Within PBEsol ΔSCF on r2SCAN+rVV10 geometries, a C atom (bonded to N and 3 C; C-N 1.46 Å, C-C 1.54 to 1.55 Å) of intact adsorbed W(NtBu)2(NMe2)2 on bare α-Al2O3(0001) (coverage 0.73 per nm²) (remark: not checked against measurements) is found to have a core-level C 1s binding-energy shift (relative to C bonded to N and 3 C in gaseous W(NtBu)2(NMe2)2) of 1.22 eV. A C atom (bonded to H and 2 C; one of 2 alike) of intact adsorbed MgCp2 on bare Ru(0001) slab (coverage 0.99 per nm²) was studied in r2SCAN ΔSCF on r2SCAN+rVV10 geometries (remark: not checked against measurements; partly dissociated, with a bond stretched by over 18%), where its core-level C 1s binding-energy shift (relative to C bonded to H, 2 C and Mg in gaseous MgCp2, after adding the adsorbate-free surface's work function) equals -0.57 eV, its initial-state part of the C 1s shift (relative to C bonded to H, 2 C and Mg in gaseous MgCp2, after adding the adsorbate-free surface's work function) equals 2.11 eV and its final-state (screening) part of the C 1s shift (relative to C bonded to H, 2 C and Mg in gaseous MgCp2, after adding the adsorbate-free surface's work function) equals -2.68 eV. A C atom (in a molecule with no bond to the surface; bonded to N and 2 C; C-N 1.36 Å, C-C 1.40 to 1.41 Å) of intact adsorbed benzotriazole on α-cristobalite SiO2 (101) with silanol number αOH = 4.9 nm⁻² (single silanols) (coverage 0.61 per nm²) was studied in r2SCAN ΔSCF on r2SCAN+rVV10 geometries (remark: not checked against measurements), where its core-level C 1s binding-energy shift (relative to C bonded to N and 2 C in gaseous benzotriazole, 1.36, 1.39 and 1.41 Å from its heavy neighbours) equals -0.03 eV, its initial-state part of the C 1s shift (relative to C bonded to N and 2 C in gaseous benzotriazole, 1.36, 1.39 and 1.41 Å from its heavy neighbours) equals 0.61 eV and its final-state (screening) part of the C 1s shift (relative to C bonded to N and 2 C in gaseous benzotriazole, 1.36, 1.39 and 1.41 Å from its heavy neighbours) equals -0.64 eV. Within PBEsol ΔSCF on r2SCAN+rVV10 geometries, a C atom (in C4H10Al; bonded to 3 H and C; one of 2 alike) of reacted AlEt3 (split into C4H10Al (on Si) and C2H5 (on Si)) on bare Si(100) slab with p(2×2) dimer buckling (coverage 0.85 per nm²) (remark: not checked against measurements; other products may be lower) is found to have a ΔBE(C 1s) vs. C bonded to 3 H and C in AlEt3(g) of -0.93 eV.